r2SCAN meta-GGA run on Y3Si6N11 (space group P4bm), +1.5% biaxial strain in the (001) plane finished: out-of-plane strain normal to (001) = -0.525 %
DFT (PBEsol) run on NiCu2Zn (space group #123), +1.6% biaxial strain in the (001) plane finished: out-of-plane strain normal to (001) = -1.978 %
DFT (PBEsol) run on Mn2CoNi (space group #47), +2% biaxial strain in the (001) plane finished: out-of-plane strain normal to (001) = -0.966 %
DFT (PBEsol) run on Ba2TaSnO6 (space group #123), +4.5% biaxial strain in the (001) plane finished: out-of-plane strain normal to (001) = -1.386 %
DFT (PBEsol) run on Sr2RuNbO6 (space group #87), +0.8% biaxial strain in the (001) plane finished: out-of-plane strain normal to (001) = -0.514 %
DFT (PBEsol) run on HfO2 (space group P42/nmc), -2% biaxial strain in the (001) plane finished: out-of-plane strain normal to (001) = 0.956 %
DFT (PBEsol) run on Cu2CdSiSe4 (space group #82), +1.2% biaxial strain in the (001) plane finished: out-of-plane strain normal to (001) = -1.595 %
DFT (PBE) run on Cs3TiF7 (space group P4/mbm), -1.2% biaxial strain in the (001) plane finished: out-of-plane strain normal to (001) = 1.060 %
DFT (PBE) run on MnCuCd2 (space group P4/mmm), -2.4% biaxial strain in the (001) plane finished: out-of-plane strain normal to (001) = 4.588 %
DFT (PBEsol) run on ordered W0.5Mo0.5O3 (space group #99), +1% biaxial strain in the (001) plane finished: out-of-plane strain normal to (001) = -0.845 %
DFT (PBEsol) run on tetragonal PbTiO3 (space group #99), +0.8% biaxial strain in the (001) plane finished: out-of-plane strain normal to (001) = -1.996 %
DFT (PBEsol) run on HfZr3C4 (space group P4/mmm), +1% biaxial strain in the (001) plane finished: out-of-plane strain normal to (001) = -0.420 %
DFT (PBEsol) run on MnCoPtNi (space group #47), +3% biaxial strain in the (001) plane (remark: doubtful) finished: out-of-plane strain normal to (001) = -2.352 %
DFT (PBE) run on Sr3HfTi2O9 (space group #123), -1% biaxial strain in the (001) plane finished: out-of-plane strain normal to (001) = 0.548 %
DFT (PBEsol) run on ZrTiO4 (space group I-4m2), -2% biaxial strain in the (001) plane finished: out-of-plane strain normal to (001) = 2.901 %
DFT (PBEsol) run on ordered Zr0.75Hf0.25O2 (space group #115), +2.25% biaxial strain in the (001) plane finished: out-of-plane strain normal to (001) = -0.843 %
DFT (PBEsol) run on ordered Sc0.75In0.25N (space group #139), +1% biaxial strain in the (001) plane finished: out-of-plane strain normal to (001) = -0.661 %
DFT (PBE) run on ordered Mg0.5Zn0.5F2 (space group #113), -1% biaxial strain in the (001) plane finished: out-of-plane strain normal to (001) = 0.829 %
DFT (PBEsol) run on In3AsSb2 (space group #119), +1.5% biaxial strain in the (001) plane finished: out-of-plane strain normal to (001) = -1.739 %
DFT (PBE) run on L10 PtPd, +1.5% biaxial strain in the (001) plane finished: out-of-plane strain normal to (001) = -2.075 %
DFT (PBE) run on Ti4Co5Pt (space group #123), +3% biaxial strain in the (001) plane finished: out-of-plane strain normal to (001) = -2.467 %
DFT (PBEsol) run on ordered Ba0.5Sr0.5TiO3 (space group #8), -2% biaxial strain in the (001) plane finished: out-of-plane strain normal to (001) = 2.810 %
DFT (PBE) run on SrRuO3 (space group #140), -2.4% biaxial strain in the (001) plane finished: out-of-plane strain normal to (001) = 2.241 %
DFT (PBE) run on tetragonal perovskite BaTiO3, +1.5% biaxial strain in the (001) plane finished: out-of-plane strain normal to (001) = -2.356 %
DFT (PBE) run on Ga2AlAs3 (space group #119), +1% biaxial strain in the (001) plane finished: out-of-plane strain normal to (001) = -0.888 %
rev-vdW-DF2 run on CuSnO2 (space group #99), +0.5% biaxial strain in the (001) plane finished: out-of-plane strain normal to (001) = -1.058 %
DFT (PBEsol) run on Ba2AlTaO6 (space group P4/mmm), +1% biaxial strain in the (001) plane finished: out-of-plane strain normal to (001) = -0.855 %
DFT (PBE) run on ordered Hf0.5Zr0.5O2 (space group #115), +3% biaxial strain in the (001) plane finished: out-of-plane strain normal to (001) = -1.026 %
r2SCAN meta-GGA run on HfTi6N7 (space group #139), +2% biaxial strain in the (001) plane finished: out-of-plane strain normal to (001) = -0.891 %
DFT (PBE) run on K3BiNb2O9 (space group #99), +3.6% biaxial strain in the (001) plane finished: out-of-plane strain normal to (001) = -0.718 %
DFT (PBEsol) run on CdGa2GeN4 (space group #82), -0.75% biaxial strain in the (001) plane finished: out-of-plane strain normal to (001) = 0.839 %
DFT (PBE) run on AgCu11Al4 (space group P-4m2), +0.5% biaxial strain in the (001) plane finished: out-of-plane strain normal to (001) = -0.613 %